First-principles data

Q: What does HSE06 on r2SCAN geometries give for an O atom (bonded to 1 In, 1 Ga and 1 Zn; 2.01 Å from the defect) at interstitial H (charge -1; as a hydroxyl; nearest metals Ga at 2.5 Å, In at 2.7 Å, In at 2.8 Å, In at 3.2 Å and Ga at 3.2 Å) in amorphous phase of In-Ga-Zn-O with 1:4:1 cation stoichiometry (remark: such values missed their lab check; a learned potential made the glass; metals trap two of the electrons, and in HSE06 such forms are almost never as stable as charge +1)?
A: The ¹⁷O C_Q is 4.74 MHz.

Task: estimate the binary-encounter-Bethe (BEB) theory on G0W0 levels//ωB97X-D3(BJ) result for gaseous MoOBr4 (name: tetrabromooxomolybdenum) (remark: not checked against measurements).
Answer: maximum total EI cross section 23.1 Å² and electron kinetic energy at the ionisation cross-section peak (E_peak) 64 eV

Task: estimate the optB88-vdW//rev-vdW-DF2 result for CH3F on η2-CuAl(001) with mixed Al/Cu termination (cell axes ordered b < c < a) (remark: the same calculation in rev-vdW-DF2 missed its lab check).
Answer: E_ads (negative if bound) -0.43 eV and formation energy taking CH4(g), HF(g) and H2(g) as reference states 0.65 eV

Task: estimate the CCSD(T)//ωB97X-D3(BJ) result for the gas-phase dissociative ionization e⁻ + BMe2(OSiMe3) → BMe(OSiMe3) + CH3⁺ + 2 e⁻ (remark: not checked against measurements).
Answer: thermochemical threshold E_th(0 K) 14.11 eV

Q: What does PBEsol give for one vanadium atom adsorbed on a graphene sheet (remark: the same calculation in r2SCAN+rVV10 missed its lab check on metal adatoms; a closer site of lower spin may have been missed)?
A: The adatom adsorption energy, E_ads = E(slab+atom) − E(slab) − E(atom) is -1.575 eV.

Task: estimate the r2SCAN+rVV10 on r2SCAN geometries result for an Rh atom dissolved interstitially in amorphous Ge2As3Se5 (0 charge state, average over supercells) (remark: not checked against measurements; a learned potential made the glass; charge or spin leaves the guest in some cells; the guest binds to a flaw of the glass in some cells; the glass settles at the lowest site, which raises the barrier).
Answer: migration energy barrier to a distance of 10 Å, referenced to the lowest site 1.62 eV

Task: estimate the LC-ωPBE-D3(BJ)/SMD//B3LYP-D4 with no outer waters and a literature proton hydration energy result for the aqueous deprotonation reaction [Pd(HSO4)(H2O)3]⁺ → [Pd(SO4)(H2O)3] + H⁺ (ligand, in any protonation state: sulfate) (remark: the same calculation in ωB97M-V/SMD missed its lab check; the method's mean absolute error on like measurements is 4.1 log units).
Answer: pK_a at 25 °C -5.5

Q: What does PBEsol ΔSCF on r2SCAN+rVV10 geometries give for a surface Al atom (bonded to 5 O; 1.6 Å below the adsorbate-free surface's top heavy atom; one of 2 alike) beside intact adsorbed WOCl4 on pristine α-Al2O3(0001) (0.73 nm⁻² coverage) (remark: its lab check passed, but had no case like this; partly dissociated, with a bond stretched by over 18%; its calibration, in a metal, may not carry over; at best metastable, as a reacted form is lower; a bond of the surface opens)?
A: The Al 2p3/2 core ionization energy (relative to the vacuum level of the surface with no adsorbate, calibrated using one experimental peak) is 78.52 eV.

Task: estimate the HSE06 on r2SCAN geometries result for an O atom (bonded to 3 In; 3.09 Å from the defect) at interstitial H (charge -1; as a hydroxyl; nearest metals Zn at 2.2 Å, In at 2.3 Å, In at 2.6 Å, In at 2.8 Å and In at 3.4 Å) in amorphous InZnO_x (In/Zn = 5/1) (remark: such values missed their lab check; a learned potential made the glass; it may ionize in a larger cell; metals trap two of the electrons, and in HSE06 such forms are almost never as stable as charge +1).
Answer: ¹⁷O C_Q 6.13 MHz

Task: estimate the r²SCAN result for Mo at the metal/ceramic-type coincidence boundary joining Ir(111) to the Si-terminated (111) face of 3C-SiC (one solute per 0.77 nm² of interface, lattice-matched at 4:3 surface cells with a 30° twist, mismatch strain of 1.9% and 1.9% taken up by SiC) (remark: not checked against measurements; an idealized interface, with no sites tried inside the SiC).
Answer: segregation energy at the most stable site, relative to a substitutional site in bulk Ir (negative = favorable segregation) -0.04 eV

Q: What does harmonic transition-state theory on r2SCAN+rVV10//rev-vdW-DF2 give for scission of Mo(CO)6* into Mo(CO)5* and CO* on Si-terminated MoSi2 (112) in its tetragonal form, precovered with 4.8 I atoms per nm² (A = 1.65 nm²) (remark: the same calculation in rev-vdW-DF2 missed its lab check on clean surfaces' barriers; may be too fast, as any rise to the separated fragments isn't counted)?
A: The decadic logarithm of the forward rate coefficient in s⁻¹ at 200 °C is -1.9, the decadic logarithm of the forward rate coefficient in s⁻¹ at 300 °C is 0.6, the decadic logarithm of the forward rate coefficient in s⁻¹ at 400 °C is 2.3 and the log10 of the reactive sticking coefficient at 300 °C, neglecting site blocking by the layer is -11.5.

Q: What does rev-vdW-DF2 give for the transition state for H penetration into the Al-terminated Al3Ti(110) surface (most weakly bound H adatom at a coverage of 10.0 atoms/nm² (7 per cell), the rest remaining adsorbed, between its most stable surface site and its most stable subsurface site within 2.15 Å of the surface)?
A: The vibrational wavenumber of H in the frozen host (lower of two modes normal to the path) is 871 1/cm and the higher of the two H vibrational frequencies perpendicular to the path (host atoms fixed) is 1905 1/cm.

Q: What does HSE06 give for the complex formed by a substitutional Zn impurity and an interstitial Cr atom in c-Si (charge -1, spin 5/2, about C3v symmetry, nucleus: Si with 4 Si at 2.32 to 2.36 Å, 4.83 Å from the atom with the most spin, mean of 3 alike) (remark: the isotropic part lacks core polarization)?
A: The Si-29 contact hyperfine constant is -8.08 MHz and the anisotropic HF interaction constant b for ²⁹Si (defined by A∥ = a + 2b) is -0.40 MHz.

Q: What does LAK on r2SCAN geometries give for an O atom (bonded to 1 In and 2 Ga; 2.58 Å from the defect) at interstitial H (charge -1; as H on metal; nearest metals Ga at 1.7 Å, Ga at 2.0 Å, In at 3.1 Å, In at 3.1 Å and In at 3.3 Å) in amorphous InGaO_x (In/Ga = 1/1) (remark: such values missed their lab check; a learned potential made the glass; usually not the lowest form at this charge)?
A: The ¹⁷O C_Q is 4.92 MHz.

Task: estimate the HSE06 on r2SCAN geometries result for an O atom (bonded to 2 In and 1 Ga; 2.74 Å from the defect) at two interstitial H from a split H2 (charge 0; as one H on metal and a hydroxyl; the metals nearest to either H are In at 1.9 Å, In at 2.0 Å, In at 2.5 Å, In at 2.6 Å and In at 2.7 Å) in amorphous phase of In-Ga-Zn-O with 10:1:1 cation stoichiometry (remark: such values missed their lab check; a learned potential made the glass).
Answer: ¹⁷O C_Q 5.12 MHz

Task: estimate the HSE06 result for the complex formed by an Al dopant on a Hf site and a La dopant on a Hf site in monoclinic HfO2 (charge -1, spin 1/2, about C1 symmetry, nucleus: O with 1 O at 2.11 Å and 3 Hf at 2.12 to 2.15 Å, 2.11 Å from the atom with the most spin) (remark: this charge is never the stable one).
Answer: ¹⁷O principal hyperfine coupling constant (smallest in magnitude) 3.12 MHz, ¹⁷O A-tensor eigenvalue of intermediate magnitude 3.60 MHz, ¹⁷O A-tensor eigenvalue of largest magnitude -235 MHz and A_iso^core(¹⁷O) 68.0 MHz